Q: What does DFT (r2SCAN) give for tetragonal CaSc2GaC (space group P4/mmm)?
A: The volume is 19.9 Å³/atom.

Task: estimate the DFT (r2SCAN) result for hexagonal Zr5PdBi3 (space group P6_3/mcm).
Answer: formation energy -0.55 eV/atom